Compound, Space group, Case, Theory, Remark, Result
zinc-blende BN, -, "interstitial oxygen, charge +1, 1 unpaired electron", PBEsol (partly with r2SCAN force constants) + T-matrix, "not checked against measurements; the defect's scattering is probably a little low; a weak resonance can come from the cell's size; leaves out scattering by the defect's spin or reorientation; from a small supercell, whose images affect the defect strongly", resonance frequency for phonon scattering 9.5 THz
gaseous NiHCl(PF3)3, -, -, ωB97X-D3(BJ), -, dipole moment 3.03 D
amorphous HfO2 with 6.7 OH per nm², -, "reaction O-H* + Hf(NMe2)4 → O-Hf(NMe2)3* + HNMe2 (Hf(NMe2)4 = tetrakis(dimethylamido)hafnium) at a full inhibitor layer of trichloro(propyl)silane (bound by Si(nPr)Cl3 + H* → SiC3H7Cl2* + HCl; 2.5 per nm²), 1.19 nm² cell", r2SCAN+rVV10, "a surface atom is drawn up, over an unknown barrier; an unconfirmed saddle; one patch of a glass that a learned potential made", Bader charge on the reacting O atom in the transition state -1.33 e; Bader charge on the reacting H atom in the transition state 0.62 e; Bader charge on the reacting Hf atom in the transition state 2.49 e; Bader charge on the reacting N atom in the transition state -1.25 e
dual cation-doped m-Hf₀.₅Zr₀.₅O₂ (P21/c) with La on 12.5% and Ce on 6.25% of cation sites and charge-compensating vacancies on 3.12% of O sites, -, "stress-free, one quasi-random Hf13Zr13La4Ce2O62 cell", HSE06 on r2SCAN+rVV10 geometries, not checked against measurements; the polar phase is strongly distorted, "shift of the highest occupied level from its position in the polar Pca2_1 phase, using anion alignment -0.12 eV; CBO with respect to the polar Pca21 phase, aligned at the anions 0.25 eV"
oxygen-deficient Mg-doped rutile TiO₂ (1 Ti-site Mg and 1 O vacancy in 8 f.u.), -, "lowest arrangement found, (110) film clamped to the lattice of MoO2, space group P1, the ideal rutile cell's axes a ≤ b", r2SCAN+rVV10, not checked against measurements; for one orientation of the dopants, a 4.775 angstrom; length of lattice vector b 4.786 angstrom; cell length c 2.781 angstrom; unit-cell volume per formula unit (V/Z) 31.78 Å^3; maximum lattice angle deviation from 90° 0.1 °
amorphous InGaZnO₄, -, "Ga atom (neighbours O at 1.80, 1.83 and 1.84 Å; H at 1.66 Å; nearest metal Zn at 2.91 Å; 1.66 Å from the defect) at an O vacancy holding one H (charge +1; as H on metal; the missing O was bonded to 1 In, 1 Ga and 1 Zn; nearest metals Ga at 2.0 Å, Zn at 2.0 Å, In at 2.5 Å, Zn at 3.2 Å and In at 3.4 Å)", HSE06 ΔSCF on r2SCAN geometries, "not checked against measurements; a learned potential made the glass; without the cell's charged background, about 0.2 eV higher per unit of positive charge", Ga 2p core-level shift (CLS) from the mean Ga binding energy in the pristine film -0.11 eV
"fluorinated α-Al2O3(0001), with 10.2 F per nm²", -, "reaction Al(NMe2)3* → Al vacancy + Al(NMe2)3(g) at a top Al atom (originally bonded to 3 F and 3 O), in a rebuilt form of the surface, 1.37 nm² cell", RPBE//r2SCAN+rVV10, "not checked against measurements; a state may be metastable; the starting site has a lower form; the surface has many rebuilt forms, and lower ones may exist", E_des of the etch product 2.59 eV
LaNiIn4, Cmcm, "r2SCAN structure, axes a < c < b", DFT-PBEsol, -, ballistic conductance per unit area across the (001) plane 0.421 ×10¹⁵ S/m²; ballistic conductance per unit area across the (100) plane 0.447 ×10¹⁵ S/m²; ballistic conductance per unit area across the (010) plane 0.313 ×10¹⁵ S/m²; ballistic conductance per unit area across the (110) plane 0.439 ×10¹⁵ S/m²; ballistic conductance per unit area across the (101) plane 0.435 ×10¹⁵ S/m²; ballistic conductance per unit area across the (011) plane 0.402 ×10¹⁵ S/m²
gas-phase reaction InH2(OMe) → InH(OMe) + H, -, -, a collision-limit estimate on PBE0-D3(BJ), not checked against measurements, upper bound on log10(k∞/s⁻¹) at 200 °C -13.5; upper bound on log10(k∞/s⁻¹) at 300 °C -8.2; upper bound on log10(k∞/s⁻¹) at 400 °C -4.4
bare W(110), -, "reaction [C3H8N]* + Hf(NMe2)4 → NMe2* + [C3H8N]Hf(NMe2)3* (Hf(NMe2)4 = tetrakis(dimethylamido)hafnium) at a full inhibitor layer of trimethylamine (bound by NMe3 → C3H8N* + ½ H2; 3.4 per nm²), less one molecule per cell,, 1.48 nm² cell", r2SCAN+rVV10, not checked against measurements; an unconfirmed saddle, apparent barrier (transition state vs. separated reactants) 1.13 eV; activation barrier from the adsorbed state 2.03 eV
amorphous 4:1:1 indium-gallium-zinc oxide, -, "O atom (bonded to 2 In and 2 Zn; 3.03 Å from the defect) at an O vacancy (charge 0; the missing O was bonded to 4 In; nearest metals In at 1.7 Å, In at 1.9 Å, In at 2.4 Å, In at 2.7 Å and In at 3.5 Å)", LAK on r2SCAN geometries, "such values missed their lab check; a learned potential made the glass; the sign means little, as η is near 1", electric quadrupole coupling constant C_Q of the O-17 nucleus 3.53 MHz
bare (110) face of RuAl, -, "O atom (bonded to C, and to Al of the surface) of intact adsorbed COS, coverage 1.00 per nm²", RPBE ΔSCF on r2SCAN+rVV10 geometries, "not checked against measurements; at best metastable, as a reacted form is lower", ΔBE(O 1s) vs. O bonded to C in COS(g) (adsorbate-free surface work function Φ added) -5.30 eV
gas-phase reaction W(vinyl)Cl5 → WCl5 + vinyl, -, -, a collision-limit estimate on PBE0-D3(BJ), not checked against measurements; spin-orbit coupling is treated only roughly, upper bound on log10(k∞/s⁻¹) at 200 °C 4.0; upper bound on log10(k∞/s⁻¹) at 300 °C 6.5; upper bound on log10(k∞/s⁻¹) at 400 °C 8.3
"vacancy-compensated La-doped Hf₀.₅Zr₀.₅O₂ in the antipolar Pbca structure, 6.25% La on cation sites, 1.56% V_O on O sites", -, "clamped to the polar phase's (001) plane at +1% biaxial strain, in its own lowest orientation, one quasi-random Hf15Zr15La2O63 cell", HSE06 on r2SCAN+rVV10 geometries, not checked against measurements, energy relative to the polar orthorhombic Pca2_1 film -3.9 meV per formula unit
non-crystalline In-Zn oxide of metal composition In:Zn = 1:1, -, "Zn atom (bonded to 4 O; 3.79 Å from the defect) at an O vacancy holding two H (charge 0; as two H on metals; the missing O was bonded to 4 In; nearest metals In at 2.1 Å, In at 2.2 Å, In at 2.2 Å, In at 2.3 Å and Zn at 3.5 Å)", HSE06 on r2SCAN geometries, such values missed their lab check; a learned potential made the glass, C_Q (e²qQ/h) of ⁶⁷Zn 17.4 MHz
"substrate-free ZrO₂ film 4 cation layers thick, cut parallel to the (010) plane of the non-polar Pbcn crystal", -, "indexed on a 5.0 × 5.6 × 5.2 Å cell, bare", r2SCAN on r2SCAN+rVV10 geometries, not checked against measurements, bulk energy of the parent phase with respect to monoclinic P21/c bulk 125.9 meV per cation